crystal & symmetry & case & method & remark & change in volume when sheared to 17.5% strain [%] & change in volume when sheared to 21% strain [%] & change in volume when sheared to 24.5% strain [%] & change in volume when sheared to 28% strain [%] & change in volume when sheared to 31.5% strain [%] & change in volume when sheared to 35% strain [%] \\
\hline
TiO2 & I41/amd & anatase structure, in shear on (010) along [100], other stresses relaxed & r²SCAN & past the first instability in r2SCAN & -0.2 & -0.2 & -0.1 & 0.0 & 0.2 & 0.5 \\